Computed values

r²SCAN ΔSCF on r²SCAN+rVV10 geometries run on Si(110), with one H on each top Si atom, Cl atom (in Cl2HMoO2; bonded to Mo; one of 2 alike) of reacted MoO2Cl2 (turned into Cl2HMoO2 (with H from the slab, on Si)), coverage 0.80 per nm² (remark: not checked against measurements; other products may be lower) finished: initial-state part of the Cl 2p3/2 shift (relative to Cl bonded to Mo in gaseous MoO2Cl2) = -1.25 eV